Crystal, System, Theory, Solute-to-nearest-W distance for the Si solute [Å], net Bader charge of the Si solute [e], Voronoi volume of the Si solute [Å3]
Si at the Σ13 (510)[001] symmetric tilt grain boundary in bcc W, "most stable site, one solute atom per 0.77 nm²", r2SCAN, 2.47, -0.75, 12.7